r²SCAN gives La-substituted Ti site in an a-HfO$_2$ layer stack contacted by TiN(001) electrodes (0.7 Å from the electrode's outer plane at interface 1, at a site bonded to 5 N + 1 O, 8.6×10¹³ per cm²) (remark: one site in one model; not checked against measurements) a formation energy at the electrode Fermi level, referenced to dhcp La and hcp Ti of 1.84 eV.
HSE06 gives Si on Mo's site in a stack of monoclinic HfO2(010) between Mo(110) electrodes (in the electrode's outer plane at interface 1, at a site bonded to 10 Mo + 1 O, 9.4×10¹³ per cm²) (remark: one site in one model; a hybrid's energy for a metal is a doubtful reference; not checked against measurements) a formation energy at the electrode's Fermi level (against Si and bcc Mo) of -0.52 eV.
PBEsol predicts that a Ru vacancy in a stack of amorphous Al2O3 between Ru(0001) electrodes (4.2 Å inside the electrode from interface 1, at a site bonded to 12 Ru, 10.5×10¹³ per cm²) (remark: one site in one model; not checked against measurements) has a defect formation energy at the electrode's E$_F$, with hcp Ru as the Ru reservoir of 3.05 eV.
PBEsol predicts that interstitial C in a stack of amorphous HfO2 and amorphous SiO2 between TiN(001) electrodes with 1.7 more O per nm² (in the electrode's outer plane at interface 1 (with the amorphous HfO2), 8.6×10¹³ per cm²) (remark: one site in one model; includes a wider rearrangement of the stack; not checked against measurements) has a formation energy at the electrode's Fermi level (against graphite) of 1.40 eV.
HSE06 gives H_i in an a-Al$_2$O$_3$ stack between TiN(001) electrodes with 5.2 O/nm² in excess (4.4 Å from the electrode's outer plane at interface 1, in the amorphous Al2O3, 8.6×10¹³ per cm²) (remark: one site in one model; includes another atom's leaving its site; only one void was searched; not checked against measurements) a defect formation energy at the electrode Fermi level, referenced to H$_2$ molecules of -1.00 eV.
LAK predicts that H on O's site in a stack of amorphous Ta2O5 between TiN(001) electrodes with 5.2 more O per nm² (2.3 Å from the electrode's outer plane at interface 1, at a site bonded to 1 Ta + 1 Ti, 8.6×10¹³ per cm²) (remark: one site in one model; the defect moves or rebonds away from this site; includes a wider rearrangement of the stack; not checked against measurements) has a defect formation energy at the electrode Fermi level, referenced to H$_2$ and O$_2$ molecules of 4.33 eV.